Calculated properties

InGaAlAs3 [P3m1]; PBE; density ρ: 4.722 g/cc; mean nearest-neighbour distance: 2.513 Å; unit-cell edge length a: 4.162 Å; c: 10.23 Å; average distance from the As site to its 4 nearest neighbors: 2.553 Å
HfZr3O8 [Pmmm]; PBE; mean atomic volume: 13 Å³ per atom
ScInN2 [R-3m], at 4 GPa; PBEsol; unit-cell edge length a: 3.232 Å; c: 15.46 Å; density ρ: 6.691 g/cc; mean nearest-neighbour distance: 2.249 Å; minimum first-shell coordination distance d_min of In: 2.306 Å; longest In–X distance (X = first-shell neighbor): 2.306 Å
GeSi11 [Pmm2], under uniaxial strain of +2% in the [010] direction; Tersoff (force field); mean atomic volume: 20 Å³ per atom
Ge4N4OS [Cm], +2% strain along the [010] axis, no transverse cell relaxation; HSE06@PBE; calculated direct gap Eg,dir: 3.998 eV
TiSi3O8 [P-4m2]; r2SCAN (remark: doubtful); direction-averaged hole mass mh (harmonic mean): 1.557 m0
CoAg [P4/mmm]; WC; density of electronic states g(E) within roughly 0.2 eV on either side of the Fermi level: 1.096 states/eV per atom; near-EF spin polarization: -71.68 %; maximum local spin moment: 1.783 μ_B
GaVCGe [R3m]; PBEsol (remark: doubtful); formation enthalpy: 0.5 eV per atom
SnSi4C5 [R3m], at 12 GPa; PBE0+D3(BJ)-ATM; calculated direct gap Eg,dir: 4.259 eV
MnCoPdNi [Pmm2], +2% biaxial strain in the (010) plane; PBE; net magnetization: 1.6 Bohr magnetons per atom
silicon-II, +4.5% strain along the [110] axis, no transverse cell relaxation; PBEsol; density of electronic states g(E) within roughly 0.2 eV on either side of the Fermi level: 0.372 states/eV per atom; avg. Fermi velocity vF: 12.72 10⁵ m/s; elastic strain energy: 18.67 meV atom⁻¹; tension-positive uniaxial stress: 8.285 GPa
TiRuFe2O6 [R3]; PET-OMat-S (machine-learned potential); lowest zone-centre optic mode frequency (negative when imaginary): 143.4 cm⁻¹
Al3P2As [P3m1], ε_biax = -2.4% in the (0001) plane; PBEsol; (0001) out-of-plane strain: 1.381 %
Ge2SbAuTe5 [P3m1], ε_biax = +1% in the (0001) plane; rev-vdW-DF2; density of electronic states g(E) within roughly 0.2 eV on either side of the Fermi level: 0.605 states/eV per atom; elastic strain energy: 1.224 meV atom⁻¹
SbVSe4, sheet, +1.6% uniaxial strain in its plane, at right angles to a shortest lattice vector, other dimensions held; PBE; density of electronic states g(E) within roughly 0.2 eV on either side of the Fermi level: 0.564 states/eV per atom; maximum local spin moment: 0.852 μ_B
CuSrH3 [Pm-3m]; PET-OMat-S (machine-learned potential); lowest zone-centre optic mode frequency (negative when imaginary): 101.4 cm⁻¹
GeBiSbTe4, nanosheet; r2SCAN; formation enthalpy: -0.1 eV per atom
Co6HfZr2Si6 [C2/m], under uniaxial strain of +0.75% in the [100] direction; PBE; calculated band-gap energy: 0.0 eV
Cs2Pb2Cl3Br3 [P4mm], at 2 GPa; PBEsol; volumetric change: -7.865 %
Bi2RuFeO6 [P4/mmm]; SevenNet-0 (machine-learned potential); lowest zone-centre optic mode frequency (negative when imaginary): -270.4 cm⁻¹
Sr4ICl7 [Pm]; PET-OMat-S (machine-learned potential); lowest zone-centre optic mode frequency (negative when imaginary): 38.33 cm⁻¹
LaAgSb2 [P4/nmm], ε_biax = +2.4% in the (100) plane; LDA; density of electronic states g(E) within roughly 0.2 eV on either side of the Fermi level: 0.225 states/eV per atom
La12Co6Pb [Im-3]; PBE; mean atomic volume: 28 Å³ per atom
LiCuCl2 [R-3m], at 9 GPa; revPBE+D3; calculated band-gap energy: 2.9 eV